{"compound": "SiIn", "space_group": "I-4m2", "method": "optB86b-vdW", "remark": "doubtful: it includes the strain energy of another functional's geometry", "E_form [eV per atom]": 0.4}